DFT results

antimonselite (antimony(III) selenide), W at an interstitial site (W_i) by DD-RSH-CAM (remark: the guest may have taken a host atom's site) -> nearest-neighbour W–Se distance, charge state +2 2.42 angstrom